| crystal | space group | measured | theory | result |
|---|---|---|---|---|
| monoclinic Hf₂ZrPd₂Cu₂As₄ | Pm | - | r2SCAN meta-GGA | ω_p 2.27 eV; root-mean-square Fermi velocity 3.09 ×10⁵ m/s; λ × ρ_0 31.1 ×10⁻¹⁶ Ω m²; minimum unscreened plasma frequency 2.09 eV; maximum plasma energy ħω_p 2.55 eV; best-axis ρλ 26.7 ×10⁻¹⁶ Ω m² |
| triclinic La₁₃Zn₂ | P-1 | - | r2SCAN meta-GGA | ω_p 1.61 eV; root-mean-square Fermi velocity 1.70 ×10⁵ m/s; λ × ρ_0 34.9 ×10⁻¹⁶ Ω m²; minimum unscreened plasma frequency 1.41 eV; maximum plasma energy ħω_p 1.78 eV; best-axis ρλ 29.3 ×10⁻¹⁶ Ω m² |
| Ba2Ag3In5 | Ibam | - | r2SCAN meta-GGA | ω_p 3.55 eV; root-mean-square Fermi velocity 5.14 ×10⁵ m/s; λ × ρ_0 21.6 ×10⁻¹⁶ Ω m²; minimum unscreened plasma frequency 3.02 eV; maximum plasma energy ħω_p 3.94 eV; best-axis ρλ 17.3 ×10⁻¹⁶ Ω m² |
| rhombohedral LaPd₄CuZn₂ | R-3m | - | r2SCAN meta-GGA | ω_p 4.40 eV; root-mean-square Fermi velocity 5.62 ×10⁵ m/s; λ × ρ_0 15.0 ×10⁻¹⁶ Ω m²; minimum unscreened plasma frequency 4.37 eV; maximum plasma energy ħω_p 4.47 eV; best-axis ρλ 14.9 ×10⁻¹⁶ Ω m² |
| Sr6Pt2In | Immm | - | r2SCAN meta-GGA | ω_p 2.09 eV; root-mean-square Fermi velocity 3.10 ×10⁵ m/s; λ × ρ_0 39.4 ×10⁻¹⁶ Ω m²; minimum unscreened plasma frequency 1.50 eV; maximum plasma energy ħω_p 2.60 eV; best-axis ρλ 31.1 ×10⁻¹⁶ Ω m² |
| orthorhombic CaPdZn₂Ge | Imm2 | - | r2SCAN meta-GGA | ω_p 5.48 eV; root-mean-square Fermi velocity 6.75 ×10⁵ m/s; λ × ρ_0 11.7 ×10⁻¹⁶ Ω m²; minimum unscreened plasma frequency 5.03 eV; maximum plasma energy ħω_p 5.83 eV; best-axis ρλ 10.9 ×10⁻¹⁶ Ω m² |
| hexagonal Nb₂Fe₃Rh | P6₃/mmc | - | r2SCAN meta-GGA | ω_p 2.31 eV; root-mean-square Fermi velocity 1.67 ×10⁵ m/s; λ × ρ_0 17.4 ×10⁻¹⁶ Ω m²; minimum unscreened plasma frequency 1.81 eV; maximum plasma energy ħω_p 2.52 eV; best-axis ρλ 15.5 ×10⁻¹⁶ Ω m² |
| Na2CrIr2S6 | C2/m | - | r2SCAN meta-GGA | ω_p 1.34 eV; root-mean-square Fermi velocity 1.72 ×10⁵ m/s; λ × ρ_0 49.1 ×10⁻¹⁶ Ω m²; minimum unscreened plasma frequency 0.98 eV; maximum plasma energy ħω_p 1.63 eV; best-axis ρλ 36.3 ×10⁻¹⁶ Ω m² |
| Mo3Rh3Pt2 | Pmmm | - | r2SCAN meta-GGA | ω_p 4.35 eV; root-mean-square Fermi velocity 3.65 ×10⁵ m/s; λ × ρ_0 10.8 ×10⁻¹⁶ Ω m²; minimum unscreened plasma frequency 3.98 eV; maximum plasma energy ħω_p 4.54 eV; best-axis ρλ 10.1 ×10⁻¹⁶ Ω m² |
| monoclinic La₇Zn₃ | C2/m | - | r2SCAN meta-GGA | ω_p 2.31 eV; root-mean-square Fermi velocity 2.57 ×10⁵ m/s; λ × ρ_0 25.0 ×10⁻¹⁶ Ω m²; minimum unscreened plasma frequency 1.92 eV; maximum plasma energy ħω_p 2.58 eV; best-axis ρλ 20.6 ×10⁻¹⁶ Ω m² |
| rhombohedral Nd₇AsBr₁₂ | R-3 | - | r2SCAN+rVV10 | ω_p 0.65 eV; root-mean-square Fermi velocity 1.82 ×10⁵ m/s; λ × ρ_0 233 ×10⁻¹⁶ Ω m²; minimum unscreened plasma frequency 0.46 eV; maximum plasma energy ħω_p 0.92 eV; best-axis ρλ 120 ×10⁻¹⁶ Ω m² |
| orthorhombic Y₃Zn₄Sn₄ | Immm | - | r2SCAN meta-GGA | ω_p 3.52 eV; root-mean-square Fermi velocity 6.16 ×10⁵ m/s; λ × ρ_0 25.5 ×10⁻¹⁶ Ω m²; minimum unscreened plasma frequency 3.13 eV; maximum plasma energy ħω_p 3.73 eV; best-axis ρλ 22.9 ×10⁻¹⁶ Ω m² |
| Mg2Al3Sn | R-3m | - | r2SCAN meta-GGA | ω_p 7.42 eV; root-mean-square Fermi velocity 10.2 ×10⁵ m/s; λ × ρ_0 9.47 ×10⁻¹⁶ Ω m²; minimum unscreened plasma frequency 7.07 eV; maximum plasma energy ħω_p 8.08 eV; best-axis ρλ 8.06 ×10⁻¹⁶ Ω m² |
| orthorhombic Mg₂Pd₃Au₃ | Pmmm | - | r2SCAN meta-GGA | ω_p 5.35 eV; root-mean-square Fermi velocity 9.74 ×10⁵ m/s; λ × ρ_0 17.4 ×10⁻¹⁶ Ω m²; minimum unscreened plasma frequency 4.81 eV; maximum plasma energy ħω_p 5.74 eV; best-axis ρλ 15.2 ×10⁻¹⁶ Ω m² |
| rhombohedral SrMg₂Cu₂Ge₂ | R-3m | - | r2SCAN meta-GGA | ω_p 3.68 eV; root-mean-square Fermi velocity 6.78 ×10⁵ m/s; λ × ρ_0 25.2 ×10⁻¹⁶ Ω m²; minimum unscreened plasma frequency 2.84 eV; maximum plasma energy ħω_p 4.04 eV; best-axis ρλ 21.5 ×10⁻¹⁶ Ω m² |
| rhombohedral Ba₂Ni₂Ga | R-3m | - | r2SCAN+rVV10 | ω_p 3.54 eV; root-mean-square Fermi velocity 4.23 ×10⁵ m/s; λ × ρ_0 18.4 ×10⁻¹⁶ Ω m²; minimum unscreened plasma frequency 1.91 eV; maximum plasma energy ħω_p 4.12 eV; best-axis ρλ 14.3 ×10⁻¹⁶ Ω m² |
| hexagonal YSe | P6₃/mmc | - | r2SCAN meta-GGA | ω_p 2.68 eV; root-mean-square Fermi velocity 4.74 ×10⁵ m/s; λ × ρ_0 36.1 ×10⁻¹⁶ Ω m²; minimum unscreened plasma frequency 2.02 eV; maximum plasma energy ħω_p 2.95 eV; best-axis ρλ 32.1 ×10⁻¹⁶ Ω m² |
| triclinic Au₅Zn₅Ga₂ | P-1 | - | r2SCAN meta-GGA | ω_p 6.55 eV; root-mean-square Fermi velocity 10.0 ×10⁵ m/s; λ × ρ_0 12.1 ×10⁻¹⁶ Ω m²; minimum unscreened plasma frequency 5.33 eV; maximum plasma energy ħω_p 7.69 eV; best-axis ρλ 9.19 ×10⁻¹⁶ Ω m² |
| monoclinic Sc₄Ta₂Ga₃N₃ | C2/c | - | r2SCAN meta-GGA | ω_p 2.96 eV; root-mean-square Fermi velocity 4.60 ×10⁵ m/s; λ × ρ_0 27.6 ×10⁻¹⁶ Ω m²; minimum unscreened plasma frequency 1.27 eV; maximum plasma energy ħω_p 3.52 eV; best-axis ρλ 19.7 ×10⁻¹⁶ Ω m² |
| tetragonal MnFe₃Si₈ | P4/mmm | - | r2SCAN meta-GGA | ω_p 2.07 eV; root-mean-square Fermi velocity 2.55 ×10⁵ m/s; λ × ρ_0 38.6 ×10⁻¹⁶ Ω m²; minimum unscreened plasma frequency 1.71 eV; maximum plasma energy ħω_p 2.23 eV; best-axis ρλ 33.3 ×10⁻¹⁶ Ω m² |
| bcc Pt | - | Pt (fcc, Fm-3m): plasma energy = 5.15 eV (optical) | r2SCAN meta-GGA | ω_p 9.75 eV; root-mean-square Fermi velocity 8.04 ×10⁵ m/s; λ × ρ_0 4.40 ×10⁻¹⁶ Ω m² |
| orthorhombic Ta₅NiRu₆ | Immm | - | r2SCAN meta-GGA | ω_p 2.67 eV; root-mean-square Fermi velocity 2.80 ×10⁵ m/s; λ × ρ_0 21.1 ×10⁻¹⁶ Ω m²; minimum unscreened plasma frequency 2.19 eV; maximum plasma energy ħω_p 3.34 eV; best-axis ρλ 12.3 ×10⁻¹⁶ Ω m² |
| orthorhombic Mn₃Fe | Cmmm | - | r2SCAN meta-GGA | ω_p 3.14 eV; root-mean-square Fermi velocity 2.86 ×10⁵ m/s; λ × ρ_0 15.8 ×10⁻¹⁶ Ω m²; minimum unscreened plasma frequency 2.53 eV; maximum plasma energy ħω_p 3.90 eV; best-axis ρλ 9.15 ×10⁻¹⁶ Ω m² |
| orthorhombic Cr₂CoIr₅ | Amm2 | - | r2SCAN meta-GGA | ω_p 5.06 eV; root-mean-square Fermi velocity 4.18 ×10⁵ m/s; λ × ρ_0 8.89 ×10⁻¹⁶ Ω m²; minimum unscreened plasma frequency 4.85 eV; maximum plasma energy ħω_p 5.24 eV; best-axis ρλ 7.57 ×10⁻¹⁶ Ω m² |